Calculations on the reaction Si3H8* + I* → SiH3SiH2SiH2* + HI* on Si-terminated ZrSi2(021) (axes c < a < b) with harmonic transition-state theory on r2SCAN+rVV10//rev-vdW-DF2 (remark: the same calculation in rev-vdW-DF2 missed its lab check on barriers; the barrier may be too low, as DFT didn't follow the whole path) yield a log10 of the backward rate constant in s⁻¹ (300 °C, per site at unit coverages) of 4.4.